First-principles data

PET-OMat-S (machine-learned potential) gives rhombohedral Ti2Fe3As2 (#160) a ΔEf of -0.50 eV per atom.

PET-OMat-S (machine-learned potential) predicts that orthorhombic Nb2Co3Ag (#40) (remark: without LO-TO splitting) has a highest optical phonon frequency at Γ of 327 cm-1.

HISS gives the (11-20) rhombohedral Sr2AsCl surface (#166) (film 4.5 angstroms in thickness) an electron affinity χ of 2.13 eV.

optPBE-vdW predicts that the (100) surface of Ba2CdP2 (Cmc21) (8.9 Å film) has an electron affinity χ of 2.95 eV.

DFT-r2SCAN predicts that a (010) film of La2AgSi (about 9 Å thick (on the ordered crystal's own axes), with Li for the outermost Ag) has a near-Fermi-level density of states (DOS, window half-width ≈ 0.2 eV) of 0.890 states/eV per atom.

r²SCAN+rVV10 predicts that the neutral O vacancy (V_O) (3-fold site) in rhombohedral ZnBi2MnO6 (#146) (30 atoms per supercell, pure elements as reference) (remark: doubtful: it includes the strain energy of another functional's geometry) has an E_form of 3.78 eV.

DFT-PBEsol predicts that tetragonal GdCu2Ge2 (#139) has a unit-cell edge length a of 4.030 Å, a lattice parameter c of 10.15 Å, a mass density of 8.651 g/cc, a mean nearest-neighbour distance of 2.545 Å and a shortest nearest-neighbor distance of 2.406 Å. Experiment gives it a = 4.057, c = 10.248 Å (CeAl2Ga2 type).

TASK gives a two-dimensional structure of monoclinic CaTlBr3 (#11) (layer number N = 1) an electron affinity χ of 1.26 eV.

r²SCAN+D4 gives As substituting for Te (As_Te) in tetragonal Mg2SiTe4 (#121) (site fraction 1/20) a total spin moment ms of the cell of 1 Bohr magnetons and a highest spin moment of any atom of 0.292 Bohr magnetons.

DFT-r2SCAN gives Al substituting for Co (Al_Co) in tetragonal ZrNbCoSi2 (#119) (site fraction 1/5) a unit-cell edge length a of 3.794 Å, a lattice parameter c of 11.15 Å, a ⟨d⟩ from the doped site to its 8 NNs of 2.615 Å and a relative change in volume per atom of 0.870 %.

DFT-r2SCAN predicts that Pd substituting for Mg (Pd_Mg) in akimotoite (magnesium metasilicate) (#148) (site fraction 1/8) has a unit-cell edge length a of 4.744 Å, a lattice parameter c of 13.74 Å, a ⟨d⟩ from the doped site to its 6 NNs of 2.175 Å and a relative change in volume per atom of 1.888 %.

DFT-r2SCAN predicts that the (110) tetragonal V3Mn2Co surface (#123) (film 8.1 angstroms in thickness) (remark: doubtful) has a near-Fermi-level density of states (DOS, window half-width ≈ 0.2 eV) of 0.861 states/eV per atom, a spin polarisation near the Fermi level of -21.09 % and a highest spin moment of any atom of 2.524 Bohr magnetons.

DFT-r2SCAN predicts that a neutral Sn-on-Te antisite defect (Sn_Te) (next to 1 Ca, 3 Pb and 2 Sn) in monoclinic CaPb2SnTe4 (#10) (32 atoms per supercell, pure elements as reference) has an E_form of 2.43 eV.

DFT-PBEsol predicts that Ga substituting for Ge (Ga_Ge) (site 2 of 4) in orthorhombic SnGe5 (#20) (site fraction 1/20) (remark: doubtful: it relaxed to a cell whose proportions differ from the given one's by over 8%) has a near-Fermi-level density of states (DOS, window half-width ≈ 0.4 eV) of 0.157 states/eV per atom.

EAM (force field) gives the (100) tetragonal CoPt4Ni4 surface (#139) (film 7.9 angstroms in thickness) a surface energy γ of 2.77 J m-2.

DFT-PBEsol predicts that rhombohedral CoCu (#166) (remark: without LO-TO splitting) has a highest optical phonon frequency at Γ of 312 cm-1.

DFT-r2SCAN gives Ga substituting for B (Ga_B) in hexagonal TbIr3B2 (#191) (site fraction 1/12) a near-Fermi-level density of states (DOS, window half-width ≈ 0.4 eV) of 0.428 states/eV per atom, a spin polarisation near the Fermi level of -20.47 %, a total spin moment ms of the cell of 36.37 Bohr magnetons and a highest spin moment of any atom of 5.855 Bohr magnetons.

r²SCAN+SOC gives the (100) tetragonal CaAu4Cd2 surface (#139) (film 3.5 angstroms in thickness) (remark: doubtful) a near-Fermi-level density of states (DOS, window half-width ≈ 0.2 eV) of 0.478 states/eV per atom.

DFT-r2SCAN gives B substituting for Ge (B_Ge) in orthorhombic magnesium germanium nitride (site fraction 1/8) a unit-cell edge length a of 5.431 Å, a cell parameter along the b axis of 6.562 Å, a lattice parameter c of 5.107 Å, a ⟨d⟩ from the doped site to its 4 NNs of 1.620 Å and a relative change in volume per atom of -3.089 %.

DFT-HSE06 gives the (100) monoclinic ZnSeF surface (#5) (film 13.6 angstroms in thickness) a mean nearest-neighbour distance of 2.062 Å, a slab thickness between the outermost nuclei of 11.10 Å and a shortest nearest-neighbor distance of 1.868 Å.

DFT-r2SCAN predicts that Pd substituting for Co in LaCoAl (Pbcm) (1 in 8) has a substitutional energy of -1.57 eV.

DFT-r2SCAN gives a film with its surfaces parallel to the (100) planes of LuFe4Ge2 (thickness ~10 Å, Pb replacing the outermost Ge atoms) a near-Fermi-level density of states (DOS, window half-width ≈ 0.2 eV) of 0.850 states/eV per atom, a spin polarisation near the Fermi level of -21.68 % and a highest spin moment of any atom of 2.725 Bohr magnetons.

r²SCAN+D3(BJ) predicts that I substituting for Te (I_Te) (6-fold site) in hexagonal Sb2Te (site fraction 1/12) has a unit-cell edge length a of 4.328 Å, a lattice parameter c of 17.69 Å, a ⟨d⟩ from the doped site to its 6 NNs of 3.282 Å and a relative change in volume per atom of 0.556 %.

DFT-HSE06 predicts that the (10-11) rhombohedral La4Zn2In surface (#166) (film 8.9 angstroms in thickness) has an electron work function of 2.82 eV.

MACE-MPA-0 (machine-learned potential) predicts that Se substituting for O (Se_O) (site 2 of 2) in fergusonite lanthanum niobate (#15) (site fraction 1/16) has a substitutional energy of 4.41 eV.

DFT-r2SCAN gives Ag substituting for Ir (Ag_Ir) in rhombohedral Sr4IrO6 (#167) (site fraction 1/4) (remark: doubtful) a total spin moment ms of the cell of 6 Bohr magnetons.

DFT-PBEsol predicts that the (10-10) trigonal PdPtSb2 surface (#164) (film 3.6 angstroms in thickness) has a surface energy γ of 0.77 J m-2.

optB88-vdW gives the (111) surface of IrRh3 (Pm-3m) (10.9 Å film) a near-Fermi-level density of states (DOS, window half-width ≈ 0.2 eV) of 1.449 states/eV per atom.

DFT-HSE06 predicts that the (11-20) surface of Ti2PdN (P63/mmc) (7.4 Å film) has a calculated band gap of 0.00 eV.

DFT-r2SCAN predicts that a neutral Ag-on-Bi antisite defect (Ag_Bi) in tetragonal La2AgBi (#123) (32 atoms per supercell, pure elements as reference) has an E_form of 1.90 eV.

DFT-PBEsol gives the (110) surface of Zr2Al3 (P4/m) (14.0 Å film) a surface energy γ of 2.26 J m-2.

DFT-r2SCAN predicts that Si substituting for O in ilmenite-type LiNbO3 (R-3) (1 in 24) has a substitutional energy of 7.58 eV.